[r²SCAN] Nb9Ta2(0 0 1) (space group C2/m), film thickness 6.2 Å: ⟨d_NN⟩ = 2.699 Å, geometric slab thickness excluding atomic radii = 5.002 Å, closest atom–atom distance = 2.514 Å
[r2SCAN+rVV10] geikielite (MgO3Ti) (space group R-3), substitutional Au on the Ti site, sublattice concentration 1/14: total magnetization of the cell = 1 μ_B, largest on-site spin moment = 0.424 μ_B
[PBEsol] CoSiZr (space group Pnma), substitutional Ta on the Zr site, sublattice concentration 1/8: electronic density of states near the Fermi level (within about 0.4 eV) = 0.697 states/eV per atom
[r²SCAN] La4SSbSe2(1 1 0) (space group Imma), film thickness 12.2 Å: work function Φ = 2.58 eV
[PBEsol] Ag2S6SeV3(10-10) (space group P-62m), film thickness 9.4 Å: electronic density of states near the Fermi level (within about 0.2 eV) = 0.389 states/eV per atom, spin polarization near E_F = 41.57 %, largest on-site spin moment = 0.557 μ_B
[LDA] NbS4Ta (space group P2/m): electronic density of states near the Fermi level (within about 0.4 eV) = 0.503 states/eV per atom
[optB88-vdW] Ag6SnZn6 (space group C2/m), neutral Ag vacancy defect (site 1 of 3), supercell size: 26 atoms, reference: pure elements (remark: doubtful: it includes the strain energy of another functional's geometry): defect formation energy = 0.29 eV
[r2SCAN+rVV10] AlMnV4 (space group P4/mmm): heat of formation = -0.09 eV/atom
[PBEsol+D3] GeS2 (space group P42/nmc), Si substituting for Ge, 1 in 8 (remark: doubtful: it includes the strain energy of another functional's geometry): energy of substitution = -1.01 eV
[BEEF-vdW] BaMgNSrZn (space group Pmmm): electronic density of states near the Fermi level (within about 0.4 eV) = 0.682 states/eV per atom
[rev-vdW-DF2] In2Mg6Zn (space group P-62m), substitutional Cu on the Mg site (12-fold site), sublattice concentration 1/18 (remark: doubtful: it includes the strain energy of another functional's geometry): energy of substitution = 0.42 eV
[r2SCAN+SOC] TaNb4VC3 (space group P3m1): electronic density of states near the Fermi level (within about 0.4 eV) = 0.409 states/eV per atom
[PBEsol] BCo(1 1 0) (space group I4_1/amd), film thickness 4.1 Å: work function Φ = 5.35 eV
[optB86b-vdW] HgPSb(11-20) (space group P3m1), film thickness 9.6 Å: electron affinity (EA) = 4.31 eV
[r2SCAN+rVV10] Hf3NbN4 (space group R-3m), (11-20) surface, 4.7 Å film: work function Φ = 3.74 eV
[PBEsol] Ag2AlGaTe4 (space group P2_1): orientationally averaged effective hole mass (harmonic average) = 0.622 m₀, ΔH_mix relative to AgGaTe2 (P21/c) and AgAlTe2 (P21/c) = 1.236 meV atom⁻¹